compound & system & method & remark & transition level above valence band of Si (0/-1) [eV] & transition level above valence band of Si (0/-2) [eV] & transition level above valence band of Si (-1/-2) [eV] \\
\hline
an O vacancy with added NH near the interface of SiO2 on Si(001) (model 2) & 0.2 Å into the amorphous SiO2 from interface 1 & HISS & one site in one model; one charge is only metastable; the passivant doesn't stay bonded at the defect; the same calculation in HSE06 missed its lab check & 3.31 & 2.42 & 1.53 \\